Calculated properties

1. Ge at the Ir(111)/TiN(111) coincidence interface with Ti-terminated TiN, areal solute density 1/1.02 nm⁻², commensurate 16:13 surface cells, θ = 13.9°, ε(TiN) = 0.8%, 0.8%: r2SCAN (remark: not checked against measurements; an idealized interface, with no sites tried inside the TiN; the conductor would break within itself first) surface segregation energy E_seg^surf relative to substitution in bulk Ir, solute on the TiN fracture surface (negative if bound) -1.27 eV
2. Ti at the coincidence interface of Ir(111) with Si-terminated 3C-SiC(111), one solute atom per 0.77 nm², matched at 4:3 surface cells, rotated by 30°, SiC strained by 1.9% and 1.9%: r2SCAN (remark: not checked against measurements; an idealized interface, with no sites tried inside the SiC; the conductor would break within itself first) surface segregation energy, substitutional solute in bulk Ir to the Ir fracture surface, negative if bound -0.52 eV